First-principles data

Q: What does DFT-PBEsol give for cubic NaAu$_3$HfTe$_4$ [P$\bar{4}$3m, #215] (+3.6% biaxial strain in the (001) plane)?
A: The volume is 31.0 Å³ per atom.

Q: What does DFT-PBEsol give for rhombohedral Rb$_2$KAg$_3$Sb$_2$ [R$\bar{3}$m, #166] (-2% biaxial strain in the (10-10) plane)?
A: The volume is 31.5 Å³ per atom.

Q: What does DFT (r2SCAN) give for orthorhombic Ta$_2$W$_3$C$_2$N$_3$ [Amm2, #38]?
A: The volume is 10.6 Å³ per atom.

Task: estimate the HSE06+D3(BJ) result for triclinic C$_2$H$_8$ClNOGe [P$\bar{1}$, #2].
Answer: volume 11.2 Å³ per atom

Task: estimate the MEAM (force field) result for tetragonal MoPt$_4$ [I4/m, #87] (-1.2% biaxial strain in the (001) plane).
Answer: volume 14.8 Å³ per atom

Q: What does MACE-MPA-0 (machine-learned potential) give for tetragonal La$_3$Zn$_2$N$_3$P$_2$ [I4/mmm, #139]?
A: The volume is 17.2 Å³ per atom.

Task: estimate the DFT-PBEsol result for orthorhombic VFeCoPd [Pmmm, #47] (remark: doubtful).
Answer: volume 12.0 Å³ per atom

Q: What does hybrid DFT (HSE06) give for monoclinic SrYLuF$_8$ [C2/c, #15]?
A: The volume is 13.2 Å³ per atom.

Task: estimate the PET-OMat-S (machine-learned potential) result for cubic MgHf$_3$N$_4$ [Pm$\bar{3}$m, #221].
Answer: volume 11.4 Å³ per atom

Q: What does DFT (r2SCAN) give for trigonal VTaNbN$_3$ [P3m1, #156] (at 6 GPa)?
A: The volume is 9.9 Å³ per atom.

Task: estimate the PET-OMat-S (machine-learned potential) result for Ir8Ni3 [C2/m] (+1.5% uniaxial strain along [001]).
Answer: volume 13.7 Å³ per atom

Q: What does DFT (r2SCAN) give for rhombohedral V$_8$Ga$_4$BC$_3$ [R3m, #160]?
A: The volume is 11.9 Å³ per atom.

Task: estimate the rev-vdW-DF2 result for WMoSeTe3 [P3m1].
Answer: volume 24.1 Å³ per atom

Task: estimate the SOGGA11 result for PbGe2SSe2 [P3m1].
Answer: volume 22.2 Å³ per atom

Q: What does DFT (r2SCAN) give for rhombohedral GdCuO$_3$ [R$\bar{3}$c, #167]?
A: The volume is 10.8 Å³ per atom.

Q: What does DFT (r2SCAN) give for trigonal ZnHfF$_6$ [P$\bar{3}$1c, #163]?
A: The volume is 13.4 Å³ per atom.